DFT results

A (100) slab of yttrium boride YB₄ (P4/mbm) (14.2 Å film) was studied in PET-MAD-S 1.6 (machine-learned potential), where its specific surface energy equals 2.50 J/m2. Within GGA-PBEsol, L12 Au₃Ni(111) surface (4.6 Å film) is found to have a specific surface energy of 1.15 J/m2. Within GGA-PBEsol, a (100) slab of manganese cobalt boride MnCoB₂ (Pmn2₁) (7.5 Å film) is found to have a specific surface energy of 3.36 J/m2. A (001) slab of AgCu₆ intermetallic (C2/m) (17.2 Å film) was studied in r²SCAN, where its specific surface energy equals 1.91 J/m2. Within GGA-PBEsol, fluorite-type TiH₂(110) surface (4.6 Å film) is found to have a specific surface energy of 1.86 J/m2. Al₂NP(100) surface (P-4m2) (8.9 Å film) was studied in GGA-PBE, where its specific surface energy equals 0.90 J/m2. Within GGA-PBE, a (001) slab of osbornite (TiN) (16.8 Å film) (remark: doubtful: it includes the strain energy of another functional's geometry) is found to have a specific surface energy of 1.12 J/m2. The (11-20) surface of LuYO3 (P3m1) (5.4 Å film) was studied in BLYP (remark: doubtful: it includes the strain energy of another functional's geometry), where its specific surface energy equals 1.34 J/m2. Within MACE-MPA-0 (machine-learned potential), a (100) slab of CoAl intermetallic (Pmmn) (9.4 Å film) is found to have a specific surface energy of 1.84 J/m2. A (010) slab of lithium aluminum gallium oxide Li₃Al₂GaO₆ (C2/m) (12.8 Å film) was studied in r2SCAN+D4, where its specific surface energy equals 2.39 J/m2. Within MACE-MPA-0 (machine-learned potential), a (001) slab of TaNb₂Al₉ intermetallic (Immm) (11.5 Å film) is found to have a specific surface energy of 1.99 J/m2. A (11-20) slab of gallium aluminum phosphide Ga₂AlP₃ (P3m1) (7.7 Å film) was studied in WC (remark: doubtful: it includes the strain energy of another functional's geometry), where its specific surface energy equals 0.94 J/m2. A (11-20) slab of indium gallium aluminum antimonide InGaAl₂Sb₄ (R3m) (4.4 Å film) was studied in PET-MAD-S 1.6 (machine-learned potential), where its specific surface energy equals 0.48 J/m2. Within GGA-PBE, L10 NiPt(110) surface (7.7 Å film) is found to have a specific surface energy of 2.04 J/m2. WGeSi(100) surface (Cmcm) (9.3 Å film) was studied in GGA-PBE, where its specific surface energy equals 1.87 J/m2. Within GGA-PBEsol, the (11-20) surface of HfSi (P63/mmc) (9.3 Å film) (remark: doubtful: it includes the strain energy of another functional's geometry) is found to have a specific surface energy of 1.82 J/m2. Within GGA-PBE, a (110) slab of tiemannite (HgSe) (11.1 Å film) is found to have a specific surface energy of 0.14 J/m2. The (010) surface of Ge2SiC (Cm) (4.7 Å film) was studied in r²SCAN (remark: doubtful: it includes the strain energy of another functional's geometry), where its specific surface energy equals 0.95 J/m2. Within PET-OMAD-S (machine-learned potential), a (11-20) slab of rubidium palladium carbide Rb₂PdC₂ (P-3m1) (5.3 Å film) is found to have a specific surface energy of 0.16 J/m2. MoSi₂C₃(010) surface (Imm2) (14.5 Å film) was studied in PET-OMat-S (machine-learned potential), where its specific surface energy equals 1.59 J/m2. Within GGA-PBE, full-Heusler LiPd₂Ge(110) surface (4.2 Å film) (remark: doubtful: it includes the strain energy of another functional's geometry) is found to have a specific surface energy of 0.91 J/m2. A (010) slab of tungsten titanium oxide WTiO₄ (Cmmm) (13.9 Å film) was studied in GGA-PBE, where its specific surface energy equals 0.69 J/m2. Be₃ZnS₂Te₂(11-20) surface (R3m) (5.8 Å film) was studied in r²SCAN, where its specific surface energy equals 0.42 J/m2. Within GGA-PBEsol, a (010) slab of scandium cobalt carbide Sc₃CoC₄ (Immm) (8.6 Å film) is found to have a specific surface energy of 2.69 J/m2.